Computed values

Crystal & Symmetry & Method & Result \\
\hline
KCu$_3$Se$_2$ & P$\bar{3}$m1 & r2SCAN, of the electrons alone & birefringence 0.518; refractive index 2.438 \\
KAuSe & Cmcm & r2SCAN, of the electrons alone, at long wavelengths & birefringence 0.529 \\